Computed values

[r²SCAN+rVV10] clean (001) face of TiSi₂ in the C54 structure, surface Ti atom (bonded to H and 8 Si, and to C and Al of the adsorbate; 0.1 Å above the adsorbate-free surface's top heavy atom) beside intact adsorbed AlMe2(OiPr), at a coverage of 0.64/nm² (remark: the thin slab distorts; the surface is metastable, as it has a lower form; a bond of the surface opens): r(Ti-H) = 2.15 angstrom, d_min(Ti–Si) = 2.52 angstrom, length of the longest titanium–silicon bond = 2.93 angstrom, titanium–carbon bond distance to the adsorbate = 2.65 angstrom, titanium–aluminum bond distance to the adsorbate = 3.01 angstrom
[r²SCAN+rVV10] bare (100) face of TiN, surface Ti atom (bonded to H and 5 N; 0.1 Å below the adsorbate-free surface's top heavy atom; one of 2 alike) beside intact adsorbed trisilylamine, at a coverage of 0.86/nm² (remark: at best metastable, as a reacted form is lower): r(Ti-H) = 1.98 angstrom, d_min(Ti–N) = 2.03 angstrom, length of the longest titanium–nitrogen bond = 2.21 angstrom